{"formula": "tungsten at the Σ3 (112)[1-10] symmetric tilt grain boundary in fcc iridium", "case": "areal solute density 1/0.72 nm⁻²", "xc": "r²SCAN", "remark": "not checked against measurements", "energy change on moving the solute from a substitutional site in bulk Ir to its most stable site on either fracture surface [eV]": -0.18}
{"formula": "sulfur segregated at the Ir(111)∥TiN(001) coincidence interface", "case": "Γ = 1/1.02 atoms/nm², 16:11 interface supercell, twisted by 4.3°, TiN lattice strained 3.6% and 0.3%", "xc": "r²SCAN", "remark": "not checked against measurements; an idealized interface, with no sites tried inside the TiN", "free-surface segregation energy of a solute from a substitutional site in bulk Ir to the Ir fracture surface (negative if bound) [eV]": -5.05}